Computed values

Task: estimate the r²SCAN+rVV10//rev-vdW-DF2 result for the decomposition AlH(CH3)I* → AlH(CH3)* + I* over Al-terminated γ-TiAl(110) (remark: this method puts whole depositions too far uphill; the slab's lower magnetic state isn't used).
Answer: reaction energy (each species adsorbed separately) 0.05 eV

Q: What does optB88-vdW//rev-vdW-DF2 give for the reaction Mo(CH2CHCH2)* + H* → Mo* + CH3CHCH2* on Mo(321) (remark: this method puts whole depositions too far uphill)?
A: The reaction energy (each species adsorbed separately) is 0.77 eV.

Task: estimate the optB88-vdW//rev-vdW-DF2 result for the reaction MoOCl* → MoO* + Cl* on Si-terminated hexagonal MoSi2(10-11) (remark: this method puts whole depositions too far uphill).
Answer: reaction energy (each species adsorbed separately) 0.28 eV

Q: What does rev-vdW-DF2 give for cleavage of CH2NC(CH3)NC* into CH3CNCH2* and CN* on δ-Ni2Si(100) terminated by Ni (axis convention b < a < c) (remark: not checked against measurements)?
A: The reaction energy (each species adsorbed separately) is -0.40 eV.